First-principles data

compound & symmetry & method & remark & computed band gap [eV] \\
\hline
TlBS3 & P21/c & HSE06 & - & 2.53 \\
MgSr$_{2}$H$_{6}$ & P-3m1, no. 164 & r2SCAN & - & 3.31 \\
TmSbTe & P4/nmm & PBE & 4f levels left out & 0.00 \\
GaBiO$_{3}$ & Cm, no. 8 & HSE06+D3 & - & 3.32 \\
ThSrCsF$_{7}$ & Imm2, no. 44 & HSE06 & - & 8.27 \\
NiFeF6 & P21/c & r²SCAN+U & - & 1.63 \\
SrIF & P4/nmm & HSE06 & - & 5.47 \\
Bi8Te9 & R-3m & HSE06 & - & 0.00 \\